| Formula | Symmetry | System | Functional | Remark | Highest-frequency Γ mode without LO–TO splitting [1/cm] |
|---|---|---|---|---|---|
| MoSiGe | P3212 | +1.5% biaxial strain in the (0001) plane | rev-vdW-DF2 | without LO-TO splitting | 344 |